Calculated properties

According to r2SCAN+U, O8P2SrV (space group C2/m, no. 12) has a Pugh's ductility index (B/G) of 1.45, a longitudinal sound velocity v_L of 6.38 km s⁻¹, a sound velocity v_T (shear mode) of 3.83 km s⁻¹, an average speed of sound of 4.23 km s⁻¹, a Debye temp. of 541 K and a theoretical minimum κ_L of 1.4 W/m-K.
At the r2SCAN level, Ni5Si (space group P-62m) (remark: metallic, and in good metals electrons carry most of the heat) shows a Pugh's ductility index (B/G) of 2.96, a longitudinal sound velocity v_L of 6.28 km s⁻¹, a sound velocity v_T (shear mode) of 3.03 km s⁻¹, an average speed of sound of 3.41 km s⁻¹, a Debye temp. of 465 K and a theoretical minimum κ_L of 1.4 W/m-K.
In experiments on CaO4S (Cmcm), the longitudinal speed of sound is 5.64 km/s (anhydrite, isotropic polycrystalline average) and the transverse speed of sound is 3.4 km/s (anhydrite). According to r2SCAN, anhydrite (CaO4S) (space group Cmcm, no. 63) has a Pugh's ductility index (B/G) of 2.04, a longitudinal sound velocity v_L of 6.19 km s⁻¹, a sound velocity v_T (shear mode) of 3.37 km s⁻¹, an average speed of sound of 3.76 km s⁻¹, a Debye temp. of 479 K and a theoretical minimum κ_L of 1.3 W/m-K.
At the r2SCAN level, MgZnPdF6 (space group P-31c) shows a Pugh's ductility index (B/G) of 2.64, a longitudinal sound velocity v_L of 5.57 km s⁻¹, a sound velocity v_T (shear mode) of 2.80 km s⁻¹, an average speed of sound of 3.14 km s⁻¹, a Debye temp. of 408 K and a theoretical minimum κ_L of 1.2 W/m-K.